DFT results

TaW3S2Se6 (Pm) by r2SCAN+D3(BJ) → N(E) within ~0.4 eV of E_F 0.244 states/eV per atom
titanium aluminide (001) surface (I4_1/amd), 13.1 Å film by PET-MAD-S 1.6 (machine-learned potential) → surface energy 1.68 J/m2
Sc2CoSi2 (C2/m) by hybrid DFT (HSE06) → N(E) within ~0.4 eV of E_F 0.470 states/eV per atom
LaIrAl2 (Cmcm) by SevenNet-0 (machine-learned potential) → mean atomic volume 20.7 Å³/atom
Hf3ZrTiSe9Cl, sheet, close pair by PET-OMAD-S (machine-learned potential) (remark: doubtful) → pairwise interaction energy ΔE_int (positive = repulsive) 0.163 eV
K2SO3 (P-3m1), N substituting for O, 1 in 18 by DFT (r2SCAN) → total magnetization of the cell 1 Bohr magnetons, maximum site-projected spin moment 0.281 Bohr magnetons
Fe5Ni7 (100) surface (C2/m), 15.8 Å film by DFT (r2SCAN) → surface energy 2.52 J/m2
Hf2ZrTl6Ga3 (Fmmm) by PET-MAD-S 1.6 (machine-learned potential) → enthalpy of formation 0.00 eV/atom
HfZrCoAs (100) surface (P2_1/m), 9.9 Å film by mBEEF (remark: doubtful: it includes the strain energy of another functional's geometry) → surface energy 1.46 J/m2
La2CoRhO6 (11-20) surface (R-3), 5.6 Å film by DFT (PBEsol) → E_vac − E_F 4.72 eV
TiW2NbO8 (Pmm2), Ta_W defect (site 2 of 2), 1 in 4 by TM (remark: doubtful: it includes the strain energy of another functional's geometry) → substitution energy E_sub -3.07 eV
Ba3Sr2Al5Sn (P-6m2), neutral Sr vacancy, 33-atom cell by DFT (PBEsol) → N(E) within ~0.4 eV of E_F 0.522 states/eV per atom